First-principles data

* Zr6CuAg (No. 200): hybrid DFT (HSE06) E_f 0.0 eV atom⁻¹